amorphous In-Ga-Zn oxide (In:Ga:Zn = 3:2:1), O atom (bonded to 2 In and 2 Ga; 3.90 Å from the defect) at an O vacancy (charge 0; the missing O was bonded to 3 In; nearest metals In at 1.9 Å, In at 1.9 Å, In at 2.5 Å, In at 3.0 Å and Ga at 3.4 Å) by HSE06 on r²SCAN geometries (remark: such values missed their lab check; a learned potential made the glass) => nuclear quadrupole coupling constant C_Q of ¹⁷O 2.57 MHz
a-GaZnO (Ga:Zn = 1:1), Zn atom (bonded to 5 O; 3.50 Å from the defect) at an O vacancy (charge +2; the missing O was bonded to 1 Ga and 3 Zn; nearest metals Ga at 2.1 Å, Zn at 2.7 Å, Zn at 2.8 Å, Zn at 2.9 Å and Ga at 3.2 Å) by HSE06 on r²SCAN geometries (remark: such values missed their lab check; a learned potential made the glass; includes a lasting rearrangement of the glass) => ⁶⁷Zn NQCC (C_Q) 34.8 MHz
wurtzite GaN (P63mc), B on Ga's site next to S on N's site, charge +1, Cs symmetry by r2SCAN => mean separation of the defect's boron atom from 3 neighbouring nitrogen atoms 1.593 Å, net μ_spin 0 μ_B
hydroxylated h-La2O3(0001) with 10.0 OH nm⁻², F atom (bonded to Mo, and to 2 La of the surface) of intact adsorbed MoF6, areal coverage of 0.83 per square nanometer by r²SCAN on r²SCAN+rVV10 geometries (remark: one of several forms of this termination; the surface is metastable, as it has a lower form; a bond of the surface opens; a little less sure, as it converged slowly) => net Bader charge of the core-ionized fluorine atom, core-hole charge included -0.02 e, Bader electron gain ΔN of the adsorbate in response to core ionization (overestimates the transferred charge) 0.18
polar orthorhombic (Pca21) Hf0.5Zr0.5O2 with Ba on 6.25% of the cation sites and compensating vacancies on 3.12% of the O sites, single-domain (111) epitaxial film at 0% in-plane biaxial strain, single Hf15Zr15Ba2O62 SQS, 1 ∥ long axis, 3 ∥ polarization defined relative to the fluorite phase by r²SCAN+rVV10 (remark: not checked against measurements) => piezoelectric strain coefficient d33,f of a clamped thin film, normal to the film plane -4.41 pm/V
amorphous InGa3Zn2O8 with an amorphous Al2O3 overlayer, N on O's site with added H (charge +6; 1.6 Å into the amorphous InGa3Zn2O8 from the interface; nearest its centre are O at 1.2 Å, N at 1.7 Å and H at 1.7 Å) in a stack by PBEsol on HSE06 geometries (remark: atoms' shifts narrowly missed their lab check; one small model of the interface; includes a wider rearrangement of the stack; an unsure alignment) => O 1s ΔBE due to the defect (initial state, single atom, r = 1.2 Å from the defect centre) 3.67 eV, O 1s ΔBE due to the defect (initial state, single atom, r = 1.7 Å from the defect centre) 1.65 eV, O 1s ΔBE due to the defect (initial state, single atom, r = 1.9 Å from the defect centre) 3.78 eV, Al 2p ΔBE due to the defect (initial state, single atom, r = 1.9 Å from the defect centre) 1.13 eV, O 1s ΔBE due to the defect (initial state, single atom, r = 2.7 Å from the defect centre) 1.43 eV, O 1s ΔBE due to the defect (initial state, single atom, r = 2.9 Å from the defect centre) 1.11 eV
gaseous ScCl2(OtBu), name: (tert-butoxo)dichloroscandium by G0W0@ωB97X-D3(BJ)//ωB97X-D3(BJ) (remark: not checked against measurements) => binding energy of the occupied level numbered 7 from the HOMO, degenerate sets counted once 13.0 eV, binding energy of the occupied level numbered 8 from the HOMO, degenerate sets counted once 13.6 eV, binding energy of the occupied level numbered 9 from the HOMO, degenerate sets counted once 13.7 eV, binding energy of the occupied level numbered 10 from the HOMO, degenerate sets counted once 14.5 eV, binding energy of the occupied level numbered 11 from the HOMO, degenerate sets counted once 15.9 eV, binding energy of the occupied level numbered 12 from the HOMO, degenerate sets counted once 16.3 eV
rhombohedral MoS2, point defect Bi(S), site 3a, first coordination shell 3 × Mo, average site–Mo distance 2.40 Å by HSE06 + a hydrogenic model with r²SCAN's band mass (remark: not converged with the cell's size; spin-orbit coupling matters here, and is left out; not checked against measurements) => (0/-1) thermodynamic transition level above the valence band edge 0.08 eV, (0/-1) thermodynamic transition level below the conduction band edge 1.21 eV